PBEsol (partly with r2SCAN force constants) + T-matrix and Boltzmann transport run on diamond cubic Si in Fd-3m, C in an interstitial position, neutral, 1e20 defects/cm³ (remark: the same calculation in r2SCAN missed its lab check; rough, as its electronic state depends on the k-points; rough, as it relaxed to another structure than r2SCAN's; that move may be an artifact of one k-point; rough, as its distortion may be an artifact of one k-point) finished: mean inverse phonon lifetime at 1 THz from defect-induced force-constant changes alone = 1.6 ns⁻¹, mean inverse phonon lifetime at 1.5 THz from defect-induced force-constant changes alone = 19 ns⁻¹, mean inverse phonon lifetime at 2 THz from defect-induced force-constant changes alone = 250 ns⁻¹, mean inverse phonon lifetime at 3 THz from defect-induced force-constant changes alone = 160 ns⁻¹, mean inverse phonon lifetime at 4 THz from defect-induced force-constant changes alone = 110 ns⁻¹, mean inverse phonon lifetime at 6 THz from defect-induced force-constant changes alone = 100 ns⁻¹
r2SCAN+rVV10 run on polar orthorhombic (Pca21) ZrO2 with Dy on 12.5% of the cation sites and compensating vacancies on 3.12% of the O sites, stress-free, one quasi-random Zr28Dy4O62 cell (remark: not checked against measurements; a more distorted form of the stress-free polar phase is lower) finished: lattice parameter a = 5.287 Å, cell parameter b = 5.104 Å, c-axis lattice constant = 5.156 Å
ωB97X-D3(BJ) run on SiH(CH3)3 + SiH2Cl2 → SiCl(CH3)3 + SiH3Cl (gas-phase ligand exchange) finished: Δ‡S at 298 K and 1 bar (singlet PES, referenced to separated reactants) = -160.8 J/(mol K), zero-point energy correction to the activation enthalpy from separated reactants (singlet pathway) = 4.1 kJ mol⁻¹
RPBE + transition-state theory with a kT/h prefactor run on O vacancy in the vicinity of the a-In3GaZn2O8/a-Al2O3 interface, 5.1 Å into the amorphous Al2O3 from interface 2, total charge 0, reaction: the O vacancy + H2 → 2 H on its cations (remark: one path at one site in one model; not checked against measurements) finished: log10(k_f/s⁻¹) with zero-point energy correction at 125 °C = 1.3, log10(k_f/s⁻¹) with zero-point energy correction at 400 °C = 6.3, log10 k_r (s⁻¹, ZPE-corrected, T = 125 °C) = -2.6, log10 k_r (s⁻¹, ZPE-corrected, T = 400 °C) = 4.0
r2SCAN+rVV10 with HSE06 band edges run on ordered In0.75Al0.25As in P-43m, Y-on-In substitution, an ordered alloy finished: only stable charge state = 0.00 e
ωB97M-V//ωB97X-D3(BJ) run on gaseous Co(NMe2), name: (dimethylamido)cobalt (remark: not checked against measurements; a ground state's spin is unsure; spin-contaminated; not a one-electron transition, so may not be a spectrum's first strong band) finished: vertical IP = 6.76 eV
r2SCAN-D4//ωB97X-D3(BJ) run on gas-phase dissociative electron attachment e⁻ + Rh(NMe2) → Rh⁻ + NMe2 (remark: not checked against measurements; an atom's spin-orbit lowering may be too small) finished: 0 K thermochemical threshold energy = 1.24 eV
HSE06 (relaxed in HSE06) run on O at an interstitial site in amorphous In-Ga-Zn oxide (In:Ga:Zn = 1:3:6 at. ratio), mean over sites (remark: a learned potential made the glass; not checked against measurements, and a related check on crystals missed) finished: transition level ε(0/−1) measured down from the CBM = 0.76 eV, transition level ε(−1/−2) measured down from the CBM = 1.64 eV, transition level ε(0/−2) measured from the VBM = 1.47 eV, acceptor ionization energy (0/−1) = 1.91 eV, transition level ε(−1/−2) measured from the VBM = 1.03 eV
r2SCAN+rVV10//rev-vdW-DF2 run on the reaction O2* → 2 O* on Pt(111) (remark: the same calculation in rev-vdW-DF2 missed its lab check; may include the slab's own magnetism) finished: forward barrier E_a,fwd, referenced to the adsorbed reactant = 0.36 eV, transition-state energy relative to the gas-phase reactant = -0.58 eV
PBEsol run on O on N's site in a stack of amorphous Ta2O5 between TiN(001) electrodes with 5.2 more O per nm², in the electrode's outer plane at interface 1, at a site bonded to 5 Ti, 8.6×10¹³ per cm² (remark: one site in one model) finished: Bader charge of the O atom = -1.30 e
PBE0-D3(BJ) on r2SCAN+rVV10 geometries run on hydrogenated amorphous silicon carbide (SiC:H) with 42% H (modelled as Si40C44H60), reaction Si-H + HF → Si-F + H2 of one molecule with one Si-H bond, at one 1.49 Å bond picked for a low transition state, with the attacked Si bonded to H at 1.49, C at 1.86, C at 1.90 and C at 1.92 Å, and the leaving H to 1 Si (remark: the same calculation in r2SCAN+rVV10 missed its lab check on reaction energies; the glass is a bond-switching model) finished: ΔE_rxn (vs. free molecule + empty glass, by-product removed to the gas phase, negative = favourable) = -1.25 eV
r2SCAN run on amorphous-phase In2O3, O atom (bonded to 4 In; 3.39 Å from the defect) at interstitial H (charge -1; as H on metal; nearest metals In at 1.8 Å, In at 2.0 Å, In at 2.5 Å, In at 3.3 Å and In at 3.7 Å) (remark: not checked against measurements; a learned potential made the glass; usually not the lowest form at this charge; without the cell's charged background, about 0.2 eV higher per unit of positive charge; with the core hole its sign may differ) finished: O 1s binding energy shift in the initial-state approximation, relative to the O mean in the pristine film = -0.35 eV, initial-state O 1s core-level shift (CLS) from the same atom's binding energy in the pristine structure = -0.21 eV
optB88-vdW//rev-vdW-DF2 run on Co(Me-amd) adsorbed on Si-terminated CoSi2(111), Me-amd: N,N'-dimethylacetamidinate (remark: the same calculation in rev-vdW-DF2 missed its lab check) finished: formation energy taking Co(s), CH4(g), NH3(g) and H2(g) as the reference states = 2.34 eV
r2SCAN run on ordered Ga0.125Al0.875N in Cm, Y-on-Al substitution, an ordered alloy, on the 2a site with 4 N neighbours at a mean 1.90 Å finished: unpaired electron count at charge +1 = 1, unpaired electron count at charge 0 = 0.0
r2SCAN with half a core hole run on In-Ga-O in the amorphous phase (In:Ga at. ratio 1:1), O atom (of a hydroxyl; neighbours Ga at 1.86 Å (which has 4 O), In at 2.14 Å (5 O); H at 1.038 Å; 1.04 Å from the defect) at interstitial H (charge +1; as a hydroxyl; nearest metals Ga at 2.4 Å, In at 2.7 Å, Ga at 2.8 Å, In at 2.9 Å and In at 3.1 Å), 1 eV broadening, energy scale calibrated to ZnO's measured peak (remark: such values missed their lab check; a learned potential made the glass; includes a lasting rearrangement of the glass) finished: O K-edge onset energy (σ = 0.25 Mb) = 532.80 eV, spectral centroid E_c of the oxygen K-edge absorption in the range 528 to 548 eV = 540.45 eV, O K-edge NEXAFS peak position (1st of 2) = 538.3 eV, O K-edge NEXAFS peak energy (2nd peak out of 2) = 541.8 eV
r2SCAN+rVV10 run on wurtzite AlN alloyed with La at 16.7% of the cation sites, (0001) film at 0% biaxial strain, one quasi-random Al40La8N48 cell, single domain (remark: not checked against measurements) finished: second-order elastic constant C11 = 287 GPa, second-order elastic constant C12 = 133 GPa, second-order elastic constant C13 = 105 GPa, second-order elastic constant C33 = 310 GPa, second-order elastic constant C44 = 80 GPa
r2SCAN run on amorphous InGaZnO4, O atom (neighbours Ga at 1.86 Å (which has 4 O), Zn at 1.99 Å (4 O), In at 2.14 Å (6 O); 2.71 Å from the defect) at an O vacancy (charge 0; the missing O was bonded to 3 In and 1 Zn; nearest metals In at 1.5 Å, In at 2.0 Å, In at 2.4 Å, Zn at 2.5 Å and Zn at 3.1 Å) (remark: not checked against measurements; a learned potential made the glass; with the core hole its sign may differ) finished: O 1s binding energy shift in the initial-state approximation, relative to the O mean in the pristine film = 0.35 eV, initial-state O 1s core-level shift (CLS) from the same atom's binding energy in the pristine structure = 0.31 eV
r2SCAN ΔSCF run on monoclinic ZrO2, defect pair of a C-on-O substitution and an O vacancy defect, charge 0, on the O site with 3 Zr at 2.05 to 2.16 Å and the O site with 4 Zr at 2.15 to 2.27 Å, atom: C with 4 Zr at 2.09 to 2.26 Å and 1 O at 2.71 Å, part of the defect (remark: such values missed their lab check) finished: C 1s initial-state CLS vs. C_i (q = +4) = -9.54 eV
r2SCAN run on AlN in P63mc, wurtzite structure, in shear on (11-20) along [0001], other stresses relaxed (remark: past the first instability in r2SCAN) finished: length of the most stretched Al–N bond at 28% shear strain = 1.993 Å, length of the most stretched Al–N bond at 31.5% shear strain = 2.001 Å, length of the most stretched Al–N bond at 35% shear strain = 1.926 Å
r2SCAN on r2SCAN+rVV10 geometries run on free-standing rutile (P42/mnm) TiO2(100) slab with 6 cation layers, 2×2 cell, with 3 H2O taken up on each face per 54 Å² cell (remark: the same calculation in r2SCAN+rVV10 missed its lab check) finished: E_surf (mean of both faces, relative to the crystal and free H2O at 0 K) = 0.0 J m⁻², energy of adsorption on the initially bare film, per H2O (negative when energetically favoured) = -1.090 eV
B3LYP-D4/C-PCM with no outer waters run on aqueous [Ni(C2H4NO2)(H2O)4]⁺, octahedral, triplet, ligand bound by 1 amine N and 1 carboxyl O; ligand, in any protonation state: glycinate finished: distance from the most positive H to its bonded O atom = 0.971 Å, zero point energy E_ZP = 442.3 kJ mol⁻¹, nickel coordination number (CN) = 6
r2SCAN run on amorphous phase of In-Ga-Zn-O with 3:1:1 cation stoichiometry, H atom (neighbours In at 1.80 Å (which has 5 O), In at 2.17 Å (5 O); nearest O at 2.46 and 2.72 Å) at interstitial H (charge -1; as H on metal; nearest metals In at 1.8 Å, In at 2.2 Å, Ga at 2.9 Å, In at 3.0 Å and Zn at 3.7 Å) (remark: such values missed their lab check, which had only other elements; a learned potential made the glass; usually not the lowest form at this charge; includes a lasting rearrangement of the glass) finished: ²H quadrupolar coupling constant (C_Q) = 0.043 MHz, η (EFG) = 0.37
r2SCAN run on MoC in P-6m2, interstitial Cu finished: Cu Bader charge = -0.08 e, μ(Cu) = 0.0 μ_B, Ω_rel = 13.6 Å³, shortest copper-carbon distance = 1.84 Å, shortest copper-molybdenum distance = 2.33 Å
RPBE//rev-vdW-DF2 run on AlH2(N(CH3)2)* → AlH(N(CH3)2)* + H* on Al/Ir-terminated IrAl(110) finished: transition-state energy relative to the gas-phase reactant = -2.92 eV
PBEsol on r2SCAN+rVV10 geometries run on rutile modification of TiO2, (110) film clamped to the lattice of RhO2, space group Cmm2, the ideal rutile cell's axes a ≤ b (remark: not checked against measurements) finished: mean Z*_aa(Ti) = 6.42 e, bb component of the Born effective charge tensor averaged over Ti sites = 6.42 e, mean Ti Born charge Z* parallel to the c axis = 6.93 e, mean Z*_aa(O) = -3.21 e, bb component of the Born effective charge tensor averaged over O sites = -3.21 e, mean O Born charge Z* parallel to the c axis = -3.47 e
HSE06-D3(BJ)//r2SCAN+rVV10 run on otherwise clean Ge(001) 2×1 surface with one substitutional Sn atom dimerised with the first atom, reaction Cl* + H* → HCl(g) (recombinative desorption) at neighbouring atoms of two dimers in one row (Ge-Cl and Ge-H), 2.56 nm² cell (remark: not checked against measurements) finished: energy of reaction to the separated products = 1.75 eV, reaction energy to the adsorbed products, before desorption = 1.35 eV, energy needed to release the adsorbed product into the gas phase = 0.40 eV
r2SCAN+rVV10 run on initially clean m-HfO2(-111) with an adsorbed HBr density of 10.7 × 10¹⁴ cm⁻², 1.31 nm² cell (remark: a rebuilt layer, which a real surface needn't reach) finished: vacuum-level shift ΔE_vac from the unmodified surface, with the slab-interior potential as reference = 1.30 eV
r2SCAN ΔSCF on r2SCAN+rVV10 geometries run on α-cristobalite SiO2(101) with 4.9 single silanols per nm², C atom (in CHCl3MoO2; bonded to H and 2 O) of the adsorbed product of the step O-MoCl4* + HCOOH → O-MoCl3(O2CH)* + HCl (earlier: MoCl5 binds at O-H and loses Cl as HCl), coverage 0.61 per nm² (remark: not checked against measurements; the product may have lower forms; less sure, as electrons probably drifted into a level that the hole pulls down) finished: shift in carbon 1s binding energy from that of carbon bonded to H and 2 O in HCOOH vapour = -0.85 eV, final-state (screening) part of the C 1s shift (relative to C bonded to H and 2 O in gaseous HCOOH) = -2.13 eV
scalar-relativistic Hartree-Fock run on isolated Ca⁰–Se⁰ atom pair, lowest electronic state found, relative to the separate atoms (remark: not checked against measurements) finished: energy relative to the separated atoms at R = 1.2 Å = 56.82 eV, energy relative to the separated atoms at R = 1.3 Å = 39.21 eV, energy relative to the separated atoms at R = 1.4 Å = 27.26 eV, energy relative to the separated atoms at R = 1.5 Å = 19.15 eV, energy relative to the separated atoms at R = 1.6 Å = 13.39 eV, energy relative to the separated atoms at R = 1.8 Å = 5.723 eV
rev-vdW-DF2 run on Hf/N-terminated HfN(100) with adsorbed CH3CH(CH3)CH3 (remark: this method missed its lab check; the program warned about an electronic state) finished: adsorption energy E_ads (negative = bound) = -0.43 eV, formation energy ΔE_f with respect to gaseous CH4 and H2 = 1.46 eV
r2SCAN on r2SCAN+rVV10 geometries run on unsupported (111) thin film of fluorite-structured CeO2 (Fm-3m) with 8 cation layers, bare (remark: not checked against measurements) finished: E_surf (mean of both faces) = 0.8 J m⁻², energy relative to the bulk cubic (fluorite, Fm-3m) phase = 167.4 meV per cation, absolute electrostatic potential energy difference between the vacuum regions on either side of the slab = 0.00 eV
rev-vdW-DF2//r2SCAN+rVV10 run on clean Ru(0001), reaction [CH3O3S]* + HfCl4 → Cl* + [CH3O3S]HfCl3* at a full inhibitor layer of methanesulfonic acid (bound by MeSO3H → CH3SO3* + ½ H2; 5.7 per nm²), less one molecule per cell,, 1.57 nm² cell (remark: not checked against measurements; the top may be a constrained point on the way into the layer) finished: apparent barrier (transition state vs. separated reactants) = -0.35 eV